DFT results

rev-vdW-DF2 gives an ordered monolayer of the phosphonic acid C7H9O3P (R-PO(OH)2 → RPO3H* + H*, R = benzyl, H* on a surface anion) on pristine α-Al2O3(0001) (3.41 molecules per nm², 2 per cell) (remark: not checked against measurements; protons moved, so the layer isn't quite the equation's product; includes a rearrangement of the surface) a grafting energy per molecule from the vapour onto the ungrafted surface (favourable when negative) of -4.01 eV and an area-normalized reaction energy with respect to the uncoated substrate and the vapor (negative values favorable) of -13.7 eV/nm².
optB88-vdW on rev-vdW-DF2 geometries predicts that an ordered monolayer of the carboxylic acid C19H38O2 (R-COOH → RCOO* + H*, R = octadecyl, H* on a surface anion) on bare RuO2(110) surface (3.4 molecules per nm², 2 per cell) (remark: not checked against measurements; r2SCAN+rVV10's magnetism here may be an artefact; without spin, though the layer may be magnetic) has a grafting energy per molecule from the vapour onto the ungrafted surface (favourable when negative) of -4.51 eV.
rev-vdW-DF2 predicts that an ordered monolayer of the carboxylic acid C11H5F17O2 (R-COOH → RCOO* + ½ H2, R = 1H,1H,2H,2H-perfluorodecyl) on pristine Ta-terminated θ-TaN (0001) surface (3.36 molecules per nm², 1 per cell) (remark: not checked against measurements; the uncoated surface has a lower, rebuilt form; a carboxylate has bent over, and binds through its carbon too) has a grafting energy per molecule from the vapour onto the ungrafted surface (favourable when negative) of -4.12 eV and an area-normalized reaction energy with respect to the uncoated substrate and the vapor (negative values favorable) of -13.8 eV/nm².
optB88-vdW on rev-vdW-DF2 geometries gives an ordered monolayer of the carboxylic acid C13H10O2 (R-COOH → RCOO* + ½ H2, R = biphenyl-4-yl) on bare Ni(111) surface (3.21 molecules per nm², 1 per cell) (remark: not checked against measurements) a grafting energy per molecule from the vapour onto the ungrafted surface (favourable when negative) of -1.75 eV.
r2SCAN+rVV10 on rev-vdW-DF2 geometries predicts that an ordered monolayer of the phosphonic acid C18H39O3P (R-PO(OH)2 → RPO3H* + ½ H2, R = octadecyl) on bare ZrN(100) surface (3.82 molecules per nm², 2 per cell) (remark: not checked against measurements) has a grafting energy per molecule from the vapour onto the ungrafted surface (favourable when negative) of -5.69 eV and a work function Φ of the uncoated substrate of 2.28 eV.
r2SCAN+rVV10 on rev-vdW-DF2 geometries gives an ordered monolayer of the phosphonic acid C12H11O3P (R-PO(OH)2 → RPO3H* + ½ H2, R = biphenyl-4-yl) on bare Rh(111) surface (3.22 molecules per nm², 1 per cell) (remark: not checked against measurements) a grafting energy per molecule from the vapour onto the ungrafted surface (favourable when negative) of -2.34 eV and a work function Φ of the uncoated substrate of 5.25 eV.
optB88-vdW on rev-vdW-DF2 geometries gives an ordered monolayer of the amine C10H6F17N (R-NH2 → RNH2*, R = 1H,1H,2H,2H-perfluorodecyl) on bare (001)-oriented monoclinic ZrO2 surface (3.73 molecules per nm², 1 per cell) (remark: not checked against measurements; the surface may rebuild to a lower form) a grafting energy per molecule from the vapour onto the ungrafted surface (favourable when negative) of -2.56 eV.
r2SCAN+rVV10 on rev-vdW-DF2 geometries gives an ordered monolayer of the carboxylic acid C7H6O2 (R-COOH → RCOO* + H*, R = phenyl, H* on a surface anion) on clean rutile SnO2(110) slab (3.11 molecules per nm², 2 per cell) (remark: not checked against measurements; sensitive to the slab's thickness) a grafting energy per molecule from the vapour onto the ungrafted surface (favourable when negative) of -2.91 eV.
optB88-vdW on rev-vdW-DF2 geometries predicts that an ordered monolayer of the carboxylic acid C8H8O2 (R-COOH → RCOO* + ½ H2, R = benzyl) on bare Cu(100) surface (5.26 molecules per nm², 2 per cell) (remark: not checked against measurements) has a grafting energy per molecule from the vapour onto the ungrafted surface (favourable when negative) of -1.42 eV.
BEEF-vdW on rev-vdW-DF2 geometries predicts that an ordered monolayer of the phosphonic acid C12H27O3P (R-PO(OH)2 → RPO3H* + H*, R = dodecyl, H* on a surface anion) on clean rutile GeO2(110) slab (3.74 molecules per nm², 2 per cell) (remark: not checked against measurements; sensitive to the slab's thickness) has a grafting energy per molecule from the vapour onto the ungrafted surface (favourable when negative) of -2.53 eV.
BEEF-vdW on rev-vdW-DF2 geometries gives an ordered monolayer of the carboxylic acid C3H6O2 (R-COOH → RCOO* + ½ H2, R = ethyl) on bare Al(111) surface (4.15 molecules per nm², 2 per cell) (remark: not checked against measurements; a thicker slab binds a little more weakly) a grafting energy per molecule from the vapour onto the ungrafted surface (favourable when negative) of -1.77 eV.
optB88-vdW on rev-vdW-DF2 geometries predicts that an ordered monolayer of the aminosilane C11H19NSi (O-H* + R-SiMe2(NMe2) → O-SiMe2R* + HNMe2, R = benzyl) on SiO2(0001) (α-quartz, 9.7 geminal SiOH/nm²) (1.95 molecules per nm², 2 per cell) (remark: not checked against measurements) has a grafting energy per molecule from the vapour onto the ungrafted surface (favourable when negative) of -1.10 eV.
BEEF-vdW on rev-vdW-DF2 geometries gives an ordered monolayer of the thiol C6H6S (R-SH → RS* + ½ H2, R = phenyl) on bare Nb(110) surface (5.21 molecules per nm², 2 per cell) (remark: not checked against measurements) a grafting energy per molecule from the vapour onto the ungrafted surface (favourable when negative) of -2.32 eV and a work function Φ of the uncoated substrate of 4.69 eV.
BEEF-vdW on rev-vdW-DF2 geometries gives an ordered monolayer of the phosphonic acid C4H11O3P (R-PO(OH)2 → RPO3H* + H*, R = butyl, H* on a surface anion) on bare GaN(10-10) (2.43 molecules per nm², 2 per cell) (remark: not checked against measurements; protons moved, so the layer isn't quite the equation's product) a grafting energy per molecule from the vapour onto the ungrafted surface (favourable when negative) of -4.96 eV.
rev-vdW-DF2 predicts that an ordered monolayer of the phosphonic acid C6H7O3P (R-PO(OH)2 → RPO3* + H2, R = phenyl) on bare Ta(110) surface (4.35 molecules per nm², 2 per cell) (remark: not checked against measurements) has a grafting energy per molecule from the vapour onto the ungrafted surface (favourable when negative) of -4.24 eV, an area-normalized reaction energy with respect to the uncoated substrate and the vapor (negative values favorable) of -18.4 eV/nm² and a work function Φ of the uncoated substrate of 4.99 eV.
rev-vdW-DF2 gives an ordered monolayer of the alkyne C12H5F17 (R-C≡CH → RCC* + ½ H2, R = 1H,1H,2H,2H-perfluorodecyl) on bare Ag(111) surface (2.78 molecules per nm², 1 per cell) (remark: not checked against measurements) a grafting energy per molecule from the vapour onto the ungrafted surface (favourable when negative) of -0.71 eV, an area-normalized reaction energy with respect to the uncoated substrate and the vapor (negative values favorable) of -2.0 eV/nm² and a work function Φ of the uncoated substrate of 4.77 eV.